Simulation summary

monoclinic Bi2InS4Cl in C2/m by r2SCAN+rVV10 → average Bader charge of Bi 1.44 e, average Bader charge of In 1.44 e, average Bader charge of S -0.90 e, average Bader charge of Cl -0.70 e
tetragonal YPt2In7 in I4/mmm by r2SCAN → average Bader charge of Y 1.46 e, average Bader charge of Pt -1.30 e, average Bader charge of In 0.16 e
trigonal MgScGaCl6 in P-31c by r2SCAN+rVV10 → average Bader charge of Mg 1.74 e, average Bader charge of Sc 2.02 e, average Bader charge of Ga 0.80 e, average Bader charge of Cl -0.76 e
Li4Ca3Cr2N6 in C2/m by r2SCAN → average Bader charge of Li 0.86 e, average Bader charge of Ca 1.45 e, average Bader charge of Cr 1.47 e, average Bader charge of N -1.79 e
Mg3CdI8 in R-3m by r2SCAN+rVV10 → average Bader charge of Mg 1.68 e, average Bader charge of Cd 0.90 e, average Bader charge of I -0.74 e
triclinic Na2CoSi4O10 in P-1 by r2SCAN+U → average Bader charge of Na 0.90 e, average Bader charge of Co 1.43 e, average Bader charge of Si 3.33 e, average Bader charge of O -1.66 e
orthorhombic HfTiO4 in Cmmm by r2SCAN → average Bader charge of Hf 2.73 e, average Bader charge of Ti 2.40 e, average Bader charge of O -1.28 e
tetragonal Nb2MoIn in P4/mmm by r2SCAN → average Bader charge of Nb 0.54 e, average Bader charge of Mo -0.49 e, average Bader charge of In -0.59 e
β-CoSn3 by r2SCAN → average Bader charge of Co -0.37 e, average Bader charge of Sn 0.12 e
monoclinic BiScO4 in P2/c by r2SCAN → average Bader charge of Bi 2.64 e, average Bader charge of Sc 2.15 e, average Bader charge of O -1.20 e
orthorhombic BaSrZnAs2 in Cmc21 by r2SCAN+rVV10 → average Bader charge of Ba 1.32 e, average Bader charge of Sr 1.38 e, average Bader charge of Zn 0.34 e, average Bader charge of As -1.52 e
LiSrP3O9 in P-1 by r2SCAN → average Bader charge of Li 0.92 e, average Bader charge of Sr 1.72 e, average Bader charge of P 3.87 e, average Bader charge of O -1.58 e